DFT results

m-HfO2(001) on a-SiO2, O atom (bonded to 2 Hf at 1.92 to 1.95 Å with an angle of 159°; 2.7 Å from the defect's centre; 0.7 Å into the monoclinic HfO2 from the interface) at an O vacancy with added 2 H (charge 0; 1.2 Å into the monoclinic HfO2 from the interface) in a stack; r²SCAN ΔSCF on HSE06 geometries (remark: atoms' shifts narrowly missed their lab check; one small model of the interface); defect-induced shift in the O 1s binding energy of the same atom 0.19 eV
orthorhombic Hf0.5Zr0.5O2(100)/amorphous SiO2 stack, O atom (bonded to 2 Zr at 2.01 to 2.20 Å and 1 Hf at 2.11 Å; 3.0 Å from the defect's centre; 1.8 Å into the orthorhombic Hf0.5Zr0.5O2 from the interface) at an O vacancy (charge -1; spin moment 1 μB; 0.3 Å into the orthorhombic Hf0.5Zr0.5O2 from the interface) in a stack; r²SCAN ΔSCF on HSE06 geometries (remark: atoms' shifts narrowly missed their lab check; one small model of the interface; the alloy is an ordered stand-in; the mean of any spin-split line); defect-induced shift in the O 1s binding energy of the same atom -0.25 eV
InGaZnO4 in the amorphous state, O atom (neighbours Ga at 1.85 Å (which has 4 O), Ga at 1.86 Å (4 O), Zn at 2.00 Å (4 O); 2.83 Å from the defect) at an O vacancy (charge +2; the missing O was bonded to 1 In and 2 Ga; nearest metals In at 2.1 Å, Ga at 2.6 Å, Ga at 2.7 Å, Ga at 2.8 Å and Zn at 3.0 Å); r²SCAN ΔSCF (remark: not checked against measurements; a learned potential made the glass; includes a lasting rearrangement of the glass; without the cell's charged background, about 0.2 eV higher per unit of positive charge); O 1s core-level shift (CLS) from the mean O binding energy in the pristine film 0.44 eV
amorphous ZrO2 on an amorphous Al2O3 substrate, O atom (bonded to 2 Al at 1.73 to 1.76 Å with an angle of 115°; 3.3 Å from the defect's centre; 4.7 Å into the amorphous Al2O3 from the interface) at an O vacancy (charge 0; 5.2 Å into the amorphous Al2O3 from the interface) in a stack; r²SCAN ΔSCF on HSE06 geometries (remark: atoms' shifts narrowly missed their lab check; one small model of the interface; includes this model's interface dipole); O 1s core-level shift with respect to the mean binding energy in the interior of a-ZrO2 without the defect 0.33 eV
Al2O3-on-In0.5Ga0.5As heterostructure with (110) substrate orientation, O atom (bonded to 2 Al at 1.79 to 1.82 Å and 1 Ga at 2.02 Å; 0.6 Å into the amorphous Al2O3 from the interface) in a stack; r²SCAN ΔSCF on HSE06 geometries (remark: atoms' shifts narrowly missed their lab check; one small model of the interface; the alloy is an ordered stand-in); core-level shift (CLS) of O 1s from its mean binding energy at interior sites of the amorphous Al2O3 -0.79 eV
monoclinic zirconium oxide, Rh atom occupying a Zr lattice site (Rh_Zr), charge -1, atom: O with 1 Rh at 1.99 Å and 2 Zr at 2.05 to 2.09 Å, 2.0 Å from the defect; HSE06 ΔSCF on r²SCAN geometries (remark: such values missed their lab check); O 1s core-level shift relative to the same site in the perfect crystal 0.09 eV; ΔEB(O 1s) relative to the perfect-crystal O site average -0.16 eV
aminated monoclinic HfO2(001), with 3.8 bridging NH2 and 3.8 bridging OH per nm², O atom (in ClMoO2; bonded to Mo) of the adsorbed product of the step N-H* + MoO2Cl2 → N-MoO2Cl* + HCl, coverage 0.95 per nm²; HSE06 ΔSCF on r²SCAN+rVV10 geometries (remark: not checked against measurements; the surface is metastable, as it has a lower form; the product may have lower forms); chemical shift ΔEb of the oxygen 1s binding energy relative to oxygen bonded to molybdenum in MoO2Cl2 vapour -3.15 eV
amorphous oxide of In and Ga in the atomic ratio 1:2, O atom (of a hydroxyl; neighbours In at 2.11 Å (which has 6 O), In at 2.24 Å (5 O); H at 0.976 Å; 0.98 Å from the defect) at interstitial H (charge -1; as a hydroxyl; nearest metals In at 2.6 Å, In at 2.7 Å, Ga at 2.9 Å, Ga at 3.0 Å and Ga at 3.2 Å); r²SCAN ΔSCF (remark: a learned potential made the glass; metals trap two of the electrons, and in HSE06 such forms are almost never as stable as charge +1; includes a lasting rearrangement of the glass; without the cell's charged background, about 0.2 eV higher per unit of positive charge); O 1s core-level shift (CLS) from the mean O binding energy in the pristine film 0.40 eV